First-principles data

| Formula | Space group | Case | Theory | Result | observed |
|---|---|---|---|---|---|
| β-Li3N | P63/mmc | +1.5% shear strain between [11-20] and [1-100] | RS-DDH | calculated band gap 2.6 eV | unstrained Li3N (P6/mmm): band gap 2.2 eV (300 K) |
| lanthanum iridium silicide (LaIrSi) | P2$_{1}$3, #198 | at a pressure of 2 GPa | revTPSS | density of states within about 0.4 eV of the Fermi level 0.397 states/eV per atom | - |